Formula & Symmetry & Functional & Result \\
\hline
La1 P1 Ru1 & P2$_1$3 & r²SCAN & CIELAB lightness L* 79; a* coordinate in CIELAB color space 2; CIELAB b* 4; chroma C* 5 \\
In1 Sb1 Sr2 Te5 & Cmc2$_1$ & r2SCAN+rVV10 & conduction-band effective mass 0.24 mₑ \\
Ag2 As1 Li1 S4 & I$\bar{4}$2m & r²SCAN & occupied S 3p band center relative to the valence band maximum -2.91 eV \\
Ca3Pd3Cu2 & Cmcm & r²SCAN & CIELAB lightness L* 76; a* coordinate in CIELAB color space 1; CIELAB b* 8; chroma C* 8 \\
Sb8 Se24 Sn5 Tl4 & C2/m & r2SCAN+rVV10 & CIELAB lightness L* 72; a* coordinate in CIELAB color space 0.00; CIELAB b* -4; chroma C* 4 \\
Mo2 V5 W1 & Pbam & r²SCAN & ΔH$_f$ -0.02 eV atom⁻¹ \\
Al11 Hf4 Si1 & Pmmm & r²SCAN & spectral width of the hyperbolic regime 0.00 eV; mean interband ε″ (800–2500 nm) 29 \\
Y2Sc2Si2O & I4/mmm & r²SCAN & on-site magnetic moment m_Y 0.17 Bohr magnetons; on-site magnetic moment m_Sc 0.13 Bohr magnetons; on-site magnetic moment m_Si -0.04 Bohr magnetons \\
AgZn & Cmcm & r²SCAN & orbital-resolved DOS at E$_F$ for Ag 4d (eV⁻¹ per Ag atom) 0.038; orbital-resolved DOS at E$_F$ for Zn 3d (eV⁻¹ per Zn atom) 0.004 \\
TlY2CuSe4 & Cmcm & r2SCAN+rVV10 & number of electrons in occupied 4p states per Se atom 4.7; occupied Se 4p band center relative to the valence band maximum -2.95 eV \\
Eu2Cu(SO4)2(TeO3)2 & P-1 & r²SCAN & G-modulus 30.6 GPa; E-modulus 77.4 GPa; Poisson ratio (ν) 0.26; ρ 5.23 g/cm3; bulk modulus 52.9 GPa; A^U 1.0 \\
Ba1 Cr1 F7 & P2$_1$/c & r2SCAN+U & theoretical VBM–CBM gap 0.00 eV \\